Computed values

Q: What does scalar-relativistic Hartree-Fock give for an isolated neutral Ir–Tl atom pair (lowest electronic state found, relative to the separate atoms) (remark: not checked against measurements)?
A: The interaction energy ΔE_int at 0.45 Å is 8160.0 eV, the interaction energy ΔE_int at 0.5 Å is 5653.1 eV, the interaction energy ΔE_int at 0.6 Å is 2937.6 eV, the interaction energy ΔE_int at 0.7 Å is 1646.2 eV, the interaction energy ΔE_int at 0.8 Å is 963.3 eV and the interaction energy ΔE_int at 0.9 Å is 583.4 eV.

Q: What does ωB97M-V//r²SCAN+rVV10 give for the ligand transfer F* + Si(CH3)4 → CH3* + SiF(CH3)3, which hands CH3 to a top Al atom (originally bonded to 4 F and 2 O) on amorphous form of AlOF (1.39 nm² cell) (remark: not checked against measurements; one site of one small amorphous model; the ligand ends on another atom; the starting site has a lower form)?
A: The reaction energy ΔE = E(separated products) − E(separated reactants) is 0.58 eV and the energy of the desorbed gaseous product relative to its adsorbed state is 0.27 eV.

Task: estimate the r²SCAN+rVV10//rev-vdW-DF2 result for the C2H5/Ru(0001) adsorption system (remark: the same calculation in rev-vdW-DF2 missed its lab check).
Answer: reaction energy of formation from gaseous CH4 and gaseous H2 0.72 eV

Q: What does r²SCAN+rVV10 give for the reaction [C6H4N3]H* + Hf(NMe2)4 → [C6H4N3]Hf(NMe2)3* + HNMe2 (Hf(NMe2)4 = tetrakis(dimethylamido)hafnium) at a full inhibitor layer of benzotriazole (bound by benzotriazole → C6H5N3*; 2.0 per nm²) on W(110) (clean surface) (1.48 nm² cell) (remark: not checked against measurements)?
A: The apparent activation energy relative to the separated reactants is -0.82 eV, the transition-state energy relative to the adsorbed state is 0.30 eV, the ΔE_rxn (separated reactants → adsorbed products) is -1.73 eV and the net reaction energy with reactants and products at infinite separation is -1.06 eV.

Task: estimate the HSE06-D3(BJ)//r²SCAN+rVV10 result for the reaction SiH4(g) + Cl* → H* + SiH3Cl(g) (exchange with a surface group; the two bonds swap partners) at a surface Si atom on Cl-terminated Si0.5Ge0.5(001)-(2×1) at the in-plane lattice parameter of Si (−2.0% strain) (2.36 nm² cell) (remark: not checked against measurements; one random arrangement of the alloy).
Answer: adsorption energy before reaction (negative if bound) -0.18 eV, net reaction energy including product desorption, from separated reactants to separated products 0.03 eV, E(adsorbed products) − E(separated reactants), before desorption -0.12 eV and energy needed to release the adsorbed product into the gas phase 0.14 eV

Q: What does ωB97X-D3(BJ) give for the transition state for the gas-phase silylation reaction TiF4 + Si2Cl6 → Ti(SiCl3)F3 + SiCl3F (singlet path)?
A: The magnitude of the imaginary vibrational frequency is 86 cm⁻¹, the titanium–chlorine interatomic distance for the additional bond joining the reactants is 2.33 angstrom, the MBO(Ti–Cl) for the additional bond between reactants 1 and 2 is 0.72 and the Hirshfeld charge of the first reactant fragment is -0.14 e.

Task: estimate the DD-RSH-CAM result for the Si interstitial (Si_i) in WO3 (P21/c, #14).
Answer: nearest-neighbor Si-O distance (charge state +4) 1.65 angstrom

Q: What does LDA give for layered hexagonal (held flat) Al0.67Sc0.33N with Y on 12.5% of the cation sites (stress-free, one quasi-random Al26Sc16Y6N48 cell) (remark: not checked against measurements)?
A: The ΔE vs. wurtzite (B4) is 54.4 meV per formula unit.

Q: What does r²SCAN give for the Ni interstitial (Ni_i) in Mo2C (Pbcn, #60)?
A: The partial charge on nickel from Bader analysis is -0.45 e, the atomic magnetic moment of nickel is 0.0 μB, the Ω_rel is 11.2 Å³, the shortest nickel-carbon distance is 2.05 angstrom and the shortest nickel-molybdenum distance is 2.29 angstrom.

Task: estimate the rev-vdW-DF2 result for *SiF2N(CH3)2 → *SiFN(CH3)2 + *F on the Co/Si-terminated CoSi(100) facet (remark: not checked against measurements).
Answer: surface reaction energy ΔE, each adsorbate in its own cell 0.82 eV

Q: What does r²SCAN on HSE06 geometries give for Mg on Si's site next to a vacancy of Si in 4H-SiC (P63mc) (4H polytype, charge +1, spin 3/2, on the quasi-cubic site of Si and the quasi-cubic site of Si, about C1 symmetry, nucleus: Mg with 4 C at 2.10 to 2.49 Å, part of the defect, 3.6 Å from the atom with the most spin) (remark: a state with opposed spins is lower; the ground state is unsure)?
A: The e²qQ/h for ²⁵Mg is -14.8 MHz and the site spin magnetisation (Voronoi-cell integration) is 0.048 electrons.

Q: What does ωB97M-V//PBE0-D3(BJ) give for gaseous Co(OAc)2?
A: The energy of the doublet relative to the quartet is 45.3 kJ/mol.

Q: What does HSE06 + one-dimensional multiphonon theory give for the Sb–vacancy pair (Vac_Ge–Sb_Ge) in diamond-cubic Ge (net spin 1 μB at charge -2 and 0 μB at charge -3) (remark: less sure for a partly filled level; depends on the cell's size; other routes probably dominate; such values missed their lab check badly, and real capture can be far faster)?
A: The electron capture cross section by direct multiphonon emission at room temperature for the defect in charge state -2 is 1.3e-18 cm², the electron capture cross section by direct multiphonon emission at 150 K for the defect in charge state -2 is 2.5e-20 cm², the electron capture cross section by direct multiphonon emission at 450 K for the defect in charge state -2 is 6.4e-18 cm², the electron trapping coefficient at room temperature via direct multiphonon emission, trap charge state -2 prior to capture is 3.3e-11 cm³/s and the E_σ for electron capture near 300 K, initial charge state q = -2 is 0.12 eV.

Task: estimate the LC-ωPBE result for an N(Si)2 dangling-bond defect near the interfaces of Si3N4 with the polar faces of Al0.25Ga0.75N (4.8 Å into the amorphous Si3N4 from interface 2, the N face, (000-1), of Al0.25Ga0.75N against Si3N4, total charge 0, reaction: N• + H2 → N-H + H) (remark: one path at one site in one model; not checked against measurements).
Answer: E_IS relative to neutral DB + H2(g) 0.43 eV, transition-state energy relative to the isolated neutral dangling bond and gas-phase H2 0.60 eV, final-state energy on the reaction path, measured from the unreacted neutral dangling bond and isolated H2 -0.10 eV and asymptotic reaction energy (separated reactants to separated products) -0.35 eV

Q: What does ωB97M-V//r²SCAN+rVV10 give for the reaction Co* + 2 Cl* + Hhfac(g) → Co vacancy + CoCl(hfac)(g) + HCl(g) at a top Co atom (originally bonded to 5 Cl) on CoCl2(10-14) (1.49 nm² cell) (remark: r2SCAN+rVV10 missed its lab check on which materials etch)?
A: The overall reaction energy per atom removed is 2.82 eV.

Task: estimate the HSE06 on r²SCAN+rVV10 geometries result for polar Pca2₁ HfO2 with cation-site fractions of 6.25% La and 6.25% Ta (stress-free, one quasi-random Hf28La2Ta2O64 cell) (remark: not checked against measurements).
Answer: theoretical band gap (counting any defect levels) 5.3 eV

Q: What does transition-state theory on rev-vdW-DF2//r²SCAN+rVV10 give for pivalic acid adsorbed on a-Si3N4 with 4.3 NH2/nm² and 4.3 NH/nm² (1.16 nm² cell, gas at 10 Pa) (remark: not checked against measurements; one patch of a glass that a learned potential made; the slab has a lower form)?
A: The log10 of the equilibrium fractional coverage of the molecular (non-dissociated) precursor state at 250 °C, ignoring its reactions is -4.6.

Task: estimate the HSE06 ΔSCF result for an O atom (bonded to 2 Ga at 1.88 to 1.98 Å and 1 Zn at 1.97 Å; 2.9 Å from the defect's centre; 2.6 Å into the amorphous InGaZnO4 from the interface) at a Ga vacancy with added 2 H (charge -1; 2.0 Å into the amorphous InGaZnO4 from the interface) in a stack of a-Al2O3/a-InGaZnO4 stack (remark: atoms' shifts narrowly missed their lab check; one small model of the interface; includes a wider rearrangement of the stack; a lower structure may be missing).
Answer: O 1s chemical shift from the average binding energy in the bulk-like region of the amorphous InGaZnO4 in the absence of the defect -0.48 eV

Q: What does PBEsol on r²SCAN geometries give for an extra Ni atom in amorphous CaMgSi2O6 (mean over cells' lowest sites) (remark: not checked against measurements; a learned potential made the glass; charge or spin leaves the guest in some cells; inside a band)?
A: The ε(+3/+2) − E_v is -0.28 eV.

Q: What does LAK ΔSCF on r²SCAN geometries give for the nearest metal to an H on metal at an O vacancy holding two H (charge +2) in amorphous oxide with a metal composition of In:Ga:Zn = 4:2:3 (remark: not checked against measurements; a learned potential made the glass)?
A: The In 3d ΔBE spread (1σ over the 4 selected sites that are In) is 0.24 eV.

Task: estimate the HISS result for a Te-on-O substitution (Te_O) in β-Ga2O3 (on the O site with 3 Ga neighbours at a mean 1.91 Å, net spin 1 μB at charge +3 and 0 μB at charge +2) (remark: one charge is never the lowest (negative U); such barriers missed their lab check, and real ones can be far lower).
Answer: classical electron capture barrier at charge +3 from the configuration coordinate diagram 0.95 eV and Marcus-theory energy barrier to electron capture, initial charge +3 0.98 eV

Task: estimate the RPBE ΔSCF on r²SCAN+rVV10 geometries result for a C atom (bonded to O and Ru, and to 3 Mo of the surface) of intact adsorbed tricarbonyl(1,3-cyclohexadiene)ruthenium on O-covered Mo(110) (0.50 ML, threefold sites, 2×1) (coverage 0.89 per nm²) (remark: its lab check passed, but had no case like this; at best metastable, as a reacted form is lower).
Answer: C 1s XPS peak position on a Fermi-referenced binding-energy scale calibrated with one measured line 284.78 eV

Q: What does rev-vdW-DF2 give for the HF/Pt(111) adsorption system (remark: this method missed its lab check)?
A: The adsorption energy (negative values indicate binding) is -0.17 eV.

Task: estimate the LAK on r²SCAN geometries result for a Zn atom (with a share of the trapped electrons; neighbours O at 1.92 and 1.99 Å; nearest metal In at 2.63 Å; 1.77 Å from the defect) at an O vacancy holding one H (charge -1; as H on metal; the missing O was bonded to 1 In and 3 Zn; nearest metals Zn at 1.6 Å, Zn at 1.8 Å, In at 2.0 Å, Zn at 2.1 Å and Zn at 3.5 Å) in amorphous oxide with a metal composition of In:Ga:Zn = 1:1:4 (remark: such values missed their lab check; a learned potential made the glass; it may ionize in a larger cell; metals trap two of the electrons, and in HSE06 such forms are almost never as stable as charge +1).
Answer: ⁶⁷Zn C_Q 44.6 MHz and η (EFG) 0.43